Calculated properties

Compound; Functional; Remark; Adatom migration barrier for hopping in the most favorable direction [eV]; Exchange diffusion barrier with a surface atom [eV]
lone Co adatom on the Mn-alloyed Cu(100) surface, with Mn in 25% of top-layer sites; r2SCAN+rVV10; "not checked against measurements; the added element's arrangement is assumed"; 0.701; 0.985